Calculated properties

Cs2NaSbCl6 (R3m) by G0W0 from r2SCAN (with r2SCAN's spin-orbit coupling added) -> calculated least direct gap by G0W0 with spin-orbit coupling 5.98 eV, calculated excess of the least direct gap over the band gap by G0W0 with spin-orbit coupling 0.22 eV
SrZrSe2 (P4/mmm) by DFT-PBEsol -> energy of formation -1.38 eV per atom
LiLaWH9 (P-6m2) by DFT-PBEsol -> lowest optical vibration at Γ 92 cm⁻¹, highest vibration at Γ, without the longitudinal shift 1854 cm⁻¹, frequency of H in step with its own copies 1164 cm⁻¹
Pr4Sc5Rh7O24 (P21/c) by DFT-HSE06 (remark: 4f levels left out) -> calculated least direct gap 2.51 eV
NaAgTe (P63mc) by r2SCAN+rVV10 -> volume 24.4 Å³ per atom
Y2Tl3O2 (P4/nmm) by r2SCAN+rVV10 -> density 9.22 g/cm³, energy above competing phases 20 meV/atom, cohesive energy 5.04 eV/atom, states at Fermi level 0.28 per eV per atom
3C-SiC (F-43m) by DFT-HSE06 -> calculated band gap 2.22 eV [experiment: band gap 2.2 eV (3C, 298 K)]
RbBrF2 (R-3m) by DFT-HSE06 -> calculated band gap 4.66 eV